{"compound": "atomistic model 3 of SiO₂ on the (001) surface of silicon", "system": "Si atom (bonded to 1 S at 2.15 Å and 3 Si at 2.30 to 2.36 Å; bonded to the added S; 0.9 Å into the Si from the interface) at a Si dangling bond (backed by three Si, a centre of the Pb family) with added SH (charge 0; 0.3 Å into the amorphous SiO2 from the interface) in a stack", "method": "PBEsol ΔSCF on HSE06 geometries", "remark": "atoms' shifts narrowly missed their lab check; one small model of the interface; the frozen core made Si's shifts 12% too large in test molecules", "Si 2p binding energy shift with respect to the same atom without the defect [eV]": 0.31, "Si 2p binding-energy shift excluding final-state screening, vs. the same atom with no defect [eV]": 0.38, "final-state (screening) contribution to the Si 2p binding energy shift relative to the same atom in the defect-free structure [eV]": -0.07}
{"compound": "4H-SiC", "system": "fluorine–silicon defect pair (F_{C}–Si_{C}), 4H polytype, charge +3, on the C site with 4 Si at 1.89 Å, atom: Si with 4 Si at 2.13 to 2.20 Å, part of the defect", "method": "HSE06 ΔSCF on r2SCAN geometries", "remark": "such values missed their lab check; the frozen core may make Si's shifts 10 to 20% too large", "Si 2p core-level binding energy shift relative to the average over Si sites in the perfect crystal [eV]": -1.63}
{"compound": "4H-SiC slab with SiO₂-covered polar surfaces", "system": "Si atom (bonded to 3 O at 1.61 to 1.66 Å and 1 Si at 2.41 Å; 1.3 Å from the defect's centre; 3.6 Å into the amorphous SiO2 from the interface at the Si face (0001) of 4H-SiC) at an O vacancy (charge +2; 2.7 Å into the amorphous SiO2 from the interface at the Si face (0001) of 4H-SiC) in a stack", "method": "PBEsol ΔSCF on HSE06 geometries", "remark": "atoms' shifts narrowly missed their lab check; one small model of the interface; the frozen core made Si's shifts 12% too large in test molecules; includes this model's interface dipole; not converged with the cell's size", "ΔBE(Si 2p) vs. the interior average of defect-free 4H-SiC [eV]": 1.76, "ΔE_init(Si 2p) relative to the mean binding energy inside defect-free 4H-SiC [eV]": 0.67}
{"compound": "SiO₂/Si₀.₇₅Ge₀.₂₅(001) strained to Si", "system": "Si atom (bonded to 3 O at 1.63 to 1.66 Å and 1 Si at 2.56 Å; 1.4 Å from the defect's centre; 3.2 Å into the amorphous SiO2 from the interface) at an O vacancy (charge 0; 2.2 Å into the amorphous SiO2 from the interface) in a stack", "method": "PBEsol ΔSCF on HSE06 geometries", "remark": "atoms' shifts narrowly missed their lab check; one small model of the interface; the alloy is an ordered stand-in; the frozen core made Si's shifts 12% too large in test molecules", "Si 2p binding energy shift with respect to the same atom without the defect [eV]": -0.77, "Si 2p binding-energy shift excluding final-state screening, vs. the same atom with no defect [eV]": -0.05, "final-state (screening) contribution to the Si 2p binding energy shift relative to the same atom in the defect-free structure [eV]": -0.72}
{"compound": "monoclinic HfO2(001) on amorphous SiO2", "system": "Si atom (bonded to 4 O at 1.59 to 1.74 Å; 0.0 Å from the defect's centre; 0.6 Å into the amorphous SiO2 from the interface) at a regular Si atom (as a self-trapping site) (charge +2; 0.6 Å into the amorphous SiO2 from the interface) in a stack", "method": "PBEsol ΔSCF on HSE06 geometries", "remark": "atoms' shifts narrowly missed their lab check; one small model of the interface; the frozen core made Si's shifts 12% too large in test molecules", "Si 2p binding energy shift with respect to the same atom without the defect [eV]": 1.29, "Si 2p binding-energy shift excluding final-state screening, vs. the same atom with no defect [eV]": 1.34, "final-state (screening) contribution to the Si 2p binding energy shift relative to the same atom in the defect-free structure [eV]": -0.05}
{"compound": "o-Hf₀.₅Zr₀.₅O₂(100) on a-SiO₂", "system": "Si atom (bonded to 3 O at 1.63 to 1.64 Å and 1 Si at 2.33 Å; 1.3 Å from the defect's centre; 5.2 Å into the amorphous SiO2 from the interface) at an O vacancy (charge 0; 5.8 Å into the amorphous SiO2 from the interface) in a stack", "method": "PBEsol ΔSCF on HSE06 geometries", "remark": "atoms' shifts narrowly missed their lab check; one small model of the interface; the alloy is an ordered stand-in; the frozen core made Si's shifts 12% too large in test molecules", "Si 2p XPS peak shift toward higher binding energy from the average position inside the amorphous SiO₂ before the defect is introduced [eV]": -0.74, "initial-state term of the Si 2p XPS chemical shift, measured from the mean peak position within the amorphous SiO₂ layer of the model without the defect [eV]": -0.33, "Si 2p final-state shift, referenced to the mean peak position in the interior of the pristine amorphous SiO₂ [eV]": -0.41}
{"compound": "a-SiO₂ on a-InGaZnO₄ (model 2)", "system": "Si atom (bonded to 4 O at 1.59 to 1.68 Å; 2.3 Å from the defect's centre; 2.5 Å into the amorphous SiO2 from the interface) at interstitial H (charge +1; 2.8 Å into the amorphous SiO2 from the interface) in a stack", "method": "PBEsol ΔSCF on HSE06 geometries", "remark": "atoms' shifts narrowly missed their lab check; one small model of the interface; the frozen core made Si's shifts 12% too large in test molecules", "Si 2p XPS peak shift toward higher binding energy from the average position inside the amorphous SiO₂ before the defect is introduced [eV]": 0.40, "initial-state term of the Si 2p XPS chemical shift, measured from the mean peak position within the amorphous SiO₂ layer of the model without the defect [eV]": 0.57, "Si 2p final-state shift, referenced to the mean peak position in the interior of the pristine amorphous SiO₂ [eV]": -0.17}
{"compound": "HfO₂/SiO₂ on Si₀.₇₅Ge₀.₂₅(001) pseudomorphically strained to Si", "system": "Si atom (bonded to 3 Si at 2.34 to 2.42 Å; 2.3 Å from the defect's centre; 3.1 Å into the Si0.75Ge0.25 from the Si0.75Ge0.25/SiO2 interface at the channel's upper face) at a Si vacancy (charge -1; spin moment 1 μB; 1.7 Å into the Si0.75Ge0.25 from the Si0.75Ge0.25/SiO2 interface at the channel's upper face) in a stack", "method": "r2SCAN ΔSCF on HSE06 geometries", "remark": "atoms' shifts narrowly missed their lab check; one small model of the interface; the alloy is an ordered stand-in; the mean of any spin-split line; atoms move off their sites; includes a move of the unpaired electrons, which photoemission may not show; the frozen core made Si's shifts 12% too large in test molecules", "Si 2p BE shift (reference: mean line position inside defect-free Si₀.₇₅Ge₀.₂₅) [eV]": -0.75}
{"compound": "SiO₂/GaN(11̄00) interface", "system": "Si atom (bonded to 3 O at 1.62 to 1.66 Å and 1 Si at 2.44 Å; 1.4 Å from the defect's centre; 5.7 Å into the amorphous SiO2 from the interface) at an O vacancy (charge 0; 5.5 Å into the amorphous SiO2 from the interface) in a stack", "method": "r2SCAN ΔSCF on HSE06 geometries", "remark": "atoms' shifts narrowly missed their lab check; one small model of the interface; the frozen core made Si's shifts 12% too large in test molecules", "Si 2p XPS peak shift toward higher binding energy from the average position inside the amorphous SiO₂ before the defect is introduced [eV]": -0.47}
{"compound": "Si₄O₅N₂-covered Si(001)", "system": "Si atom (bonded to 3 O at 1.59 to 1.62 Å and 1 N at 1.70 Å; bonded to the added O; 1.1 Å into the amorphous Si4O5N2 from the interface) at interstitial O (charge 0; 0.5 Å into the Si from the interface) in a stack", "method": "r2SCAN ΔSCF on HSE06 geometries", "remark": "atoms' shifts narrowly missed their lab check; one small model of the interface; the frozen core made Si's shifts 12% too large in test molecules", "Si 2p binding energy shift with respect to the same atom without the defect [eV]": 0.86}
{"compound": "SiO₂-on-Si₃N₄ structure", "system": "Si atom (bonded to 4 N at 1.69 to 2.03 Å; 2.9 Å from the defect's centre; 5.2 Å into the amorphous Si3N4 from the other interface) at an N vacancy (charge +1; 5.8 Å into the amorphous Si3N4 from the interface) in a stack", "method": "PBEsol ΔSCF on HSE06 geometries", "remark": "atoms' shifts narrowly missed their lab check; one small model of the interface; atoms move off their sites; a lower structure may be missing; the frozen core made Si's shifts 12% too large in test molecules", "Si 2p XPS peak shift toward higher binding energy from the average position inside the amorphous Si₃N₄ before the defect is introduced [eV]": 1.05, "initial-state term of the Si 2p XPS chemical shift, measured from the mean peak position within the amorphous Si₃N₄ layer of the model without the defect [eV]": 1.19, "Si 2p final-state shift, referenced to the mean peak position in the interior of the pristine amorphous Si₃N₄ [eV]": -0.14}